{"formula": "L1₁-ordered PtCu", "case": "neutral missing Pt atom (VPt), μ_Pt at the Pt-rich limit", "xc": "r2SCAN meta-GGA", "remark": "ends as Cu on Pt's site beside a vacancy of Cu", "E_f [eV]": 1.3}
{"formula": "ε-FeO(OH)", "sg": "Pmn21", "xc": "r²SCAN+SOC", "magnetic anisotropy constant K [MJ/m³]": 0.15, "magnetocrystalline energy [meV per magnetic atom]": 0.032, "experiment": "FeO(OH) (α (goethite), Pnma): magnetic anisotropy constant 0.06 MJ/m³"}
{"formula": "CoPt5", "sg": "Amm2", "xc": "r²SCAN+SOC", "orbital moment μL of Co for spins parallel to the a axis [Bohr magnetons]": 0.029, "Co orbital moment for magnetization along the c axis [Bohr magnetons]": 0.059}
{"formula": "Bi2Te2S on SnS2", "xc": "HSE06 with a spin-orbit shift", "calculated band gap Eg of SnS2 [eV]": 2.457, "calculated band gap Eg of Bi2Te2S [eV]": 0.576}
{"formula": "ZnZrNb2O8", "sg": "P2", "case": "Nb-on-Zr antisite (NbZr)", "xc": "r²SCAN with HSE06 band edges", "trap depth Ec − Et (+1/0) [eV]": 0.91, "trap depth Ec − Et (0/-1) [eV]": 0.62}
{"formula": "ordered ZnTe0.25Se0.75", "sg": "R3m", "xc": "r²SCAN+rVV10 and r²SCAN", "hole-polaron mass m_pol [m₀]": 0.77}
{"formula": "Cd5OS4", "sg": "I-4m2", "case": "Co on Cd's site, site 4e at 0 0 0.22, in the growth that favours it most", "xc": "r²SCAN with HSE06 band edges", "remark": "further charges may be stable", "defect formation energy ΔHD,q (q = +2, EF = EV) [eV]": -0.44, "defect formation energy ΔHD,q (q = +1, EF = EV) [eV]": -0.43, "defect formation energy ΔHD,q (q = 0, EF = EV) [eV]": 0.58}
{"formula": "TiRuIrIn", "sg": "F-43m", "case": "hole carriers", "xc": "HSE06+SOC", "thermoelectric power (TEP) at room temperature with doping of 1e+18 per cubic centimetre [μV/K]": 356, "thermoelectric power (TEP) at room temperature with doping of 1e+19 per cubic centimetre [μV/K]": 230, "thermoelectric power (TEP) at room temperature with doping of 1e+20 per cubic centimetre [μV/K]": 72}
{"formula": "TiFeSi", "sg": "Pnma", "xc": "r²SCAN+SOC", "m_orb(Ti) for M ∥ b [Bohr magnetons]": -0.017, "m_orb(Fe) for M ∥ b [Bohr magnetons]": 0.055, "orbital moment μL of Ti for spins parallel to the a axis [Bohr magnetons]": -0.014, "orbital moment μL of Fe for spins parallel to the a axis [Bohr magnetons]": 0.050}
{"formula": "PtRuO4", "sg": "I41md", "xc": "r²SCAN+SOC", "Pt orbital moment for magnetization along the c axis [Bohr magnetons]": 0.008, "Ru orbital moment for magnetization along the c axis [Bohr magnetons]": 0.058, "orbital moment μL of Pt for spins parallel to the a axis [Bohr magnetons]": 0.001, "orbital moment μL of Ru for spins parallel to the a axis [Bohr magnetons]": 0.032}
{"formula": "Ba2AuZrS5", "sg": "Cmc21", "case": "197Au Mössbauer spectrum", "xc": "r²SCAN+rVV10", "electric quadrupole splitting at the gold nucleus [mm/s]": -3.08, "electric field gradient (EFG) Vzz at gold nuclei [×10²¹ V/m²]": -27.4, "EFG asymmetry (Au)": 0.60}
{"formula": "YSe(100)/NbAs(001) stack", "xc": "r²SCAN+rVV10", "remark": "the work of separation and contact potential missed their lab checks", "work of separation per unit area [J/m2]": 1.35, "work function of YSe minus that of NbAs [eV]": -1.23}
{"formula": "ordered Hg0.25Cd0.75Cl2", "sg": "R-3m", "case": "substitutional Mn impurity at the Cd site (MnCd), assuming phase equilibrium with the bulk decomposition products", "xc": "r²SCAN+rVV10 with HSE06 band edges", "defect formation energy ΔHD,q (q = +1, EF = EV) [eV]": -1.15, "defect formation energy ΔHD,q (q = 0, EF = EV) [eV]": 0.00}
{"formula": "ZnSn2O5", "sg": "Cmcm", "case": "native Zn interstitial (Zn_i), optimal growth conditions for forming the defect", "xc": "r²SCAN with HSE06 band edges", "remark": "further charges may be stable", "defect formation energy ΔHD,q (q = 0, EF = EV) [eV]": 0.74}
{"formula": "Cs2HgTiS4", "sg": "Fddd", "xc": "r²SCAN+rVV10", "magnitude of the Hg quadrupole coupling constant [MHz]": 155, "highest nuclear quadrupole resonance frequency of mercury [MHz]": 77.3}
{"formula": "Li4Al3Ge3O12I sodalite", "case": "neutral missing Ge atom (VGe), μ_Ge at the Ge-rich limit", "xc": "r2SCAN meta-GGA", "unrelaxed defect formation energy [eV]": 12.76}
{"formula": "CaAg2IrF8", "sg": "P2/m", "case": "Ir-193 Mossbauer data", "xc": "r2SCAN meta-GGA", "electric quadrupole splitting at the iridium nucleus [mm/s]": 1.33, "electric field gradient (EFG) Vzz at iridium nuclei [×10²¹ V/m²]": 7.50, "EFG asymmetry (Ir)": 0.97}
{"formula": "CoPdPt", "sg": "Cmcm", "xc": "r²SCAN+SOC", "Co orbital moment for magnetization along the c axis [Bohr magnetons]": 0.039, "Pd orbital moment for magnetization along the c axis [Bohr magnetons]": 0.024, "Pt orbital moment for magnetization along the c axis [Bohr magnetons]": 0.117, "m_orb(Co) for M ∥ b [Bohr magnetons]": 0.055, "m_orb(Pd) for M ∥ b [Bohr magnetons]": 0.021, "m_orb(Pt) for M ∥ b [Bohr magnetons]": 0.101}
{"formula": "MgSb4Te7", "sg": "P-3m1", "xc": "r²SCAN+SOC", "remark": "The undoped crystal's own electrons and holes change the coefficient by 10 μV/K or more up to 10¹⁸ per cm³ at 300 K, up to 10¹⁹ at 600 K and up to 10²⁰ at 900 K, and the second set's often at heavier doping and lower temperature too. Those values, of which some even have their sign reversed, hang on the gap, and on giving electrons and holes the same relaxation time. r2SCAN can close a real gap. HSE06 gives these bands a gap of 0.12 eV", "ratio of c-axis electrical conductivity to relaxation time at 600 K without doping [×10¹⁸ per Ω m s]": 0.11}
{"formula": "Cu3TaS4(110)/CaNb2O6(010) stack", "xc": "r²SCAN+rVV10", "work of separation per unit area [J/m2]": 0.63, "interfacial dipole shift [eV]": 2.39}
{"formula": "Ti3Hf on amorphous SiO2", "xc": "r2SCAN meta-GGA", "remark": "a learned potential made the glass; the effective work function missed its lab check", "work per unit area to separate the interface without relaxation [J/m2]": 3.045}
{"formula": "RbHgZnF6", "sg": "C2/m", "xc": "r2SCAN meta-GGA", "magnitude of the Hg quadrupole coupling constant [MHz]": 80.8, "highest nuclear quadrupole resonance frequency of mercury [MHz]": 45.9}
{"formula": "Sr6MgCu", "sg": "Amm2", "xc": "r2SCAN meta-GGA", "transport spin polarization Pt [%]": -25}
{"formula": "Pnma FeB(001) on I-4 InPS4(100)", "xc": "r²SCAN+rVV10", "remark": "this method failed a lab check: work of separation", "work of separation per unit area [J/m2]": 1.37}
{"formula": "RbNaAuAs", "sg": "P21/m", "xc": "r²SCAN+rVV10", "electric field gradient (EFG) Vzz at gold nuclei [×10²¹ V/m²]": -48.0, "EFG asymmetry (Au)": 0.49, "magnitude of the Au quadrupole coupling constant [MHz]": 635, "highest nuclear quadrupole resonance frequency of gold [MHz]": 330}
{"formula": "MgMnGa2", "sg": "P4/mmm", "xc": "r²SCAN+SOC", "Mn orbital moment for magnetization along the c axis [Bohr magnetons]": 0.019, "orbital moment μL of Mn for spins parallel to the a axis [Bohr magnetons]": 0.015}
{"formula": "ordered In1.5Ga0.5O3", "sg": "Ia-3", "case": "substitutional Co impurity at the Ga site (CoGa), optimal growth conditions for forming the defect", "xc": "r²SCAN with HSE06 band edges", "defect formation energy ΔHD,q (q = +1, EF = EV) [eV]": -0.82}
{"formula": "CoNi15Al4", "sg": "P4/mmm", "xc": "r²SCAN+SOC", "magnetic anisotropy constant K [MJ/m³]": 0.16, "magnetocrystalline energy [meV per magnetic atom]": 0.036, "μ₀H_K [T]": 0.93, "magnetic hardness parameter √(K/(μ₀M_s²))": 1.03, "upper limit of the energy product [kJ/m³]": 38}
{"formula": "CoPt2", "sg": "Cmcm", "xc": "r2SCAN meta-GGA", "interband part of Im ε(ω) at a photon energy of 0.5 eV": 95, "interband part of Im ε(ω) at a photon energy of 0.75 eV": 77, "interband part of Im ε(ω) at a photon energy of 1 eV": 55, "interband part of Im ε(ω) at a photon energy of 1.25 eV": 48, "interband part of Im ε(ω) at a photon energy of 1.5 eV": 45, "interband part of Im ε(ω) at a photon energy of 2 eV": 29}
{"formula": "Ni5IrGe2", "sg": "Pbam", "case": "Ir-193 Mossbauer data", "xc": "r2SCAN meta-GGA", "electric quadrupole splitting at the iridium nucleus [mm/s]": -3.84, "electric field gradient (EFG) Vzz at iridium nuclei [×10²¹ V/m²]": -24.5, "EFG asymmetry (Ir)": 0.31}
{"formula": "BaIrIn3", "sg": "Pnma", "xc": "r2SCAN meta-GGA", "magnitude of the Ir quadrupole coupling constant [MHz]": 39.8, "highest nuclear quadrupole resonance frequency of iridium [MHz]": 21.6}
{"formula": "EuNi2Sb2", "sg": "I4/mmm", "xc": "r²SCAN+U", "Curie–Weiss temperature [K]": -19}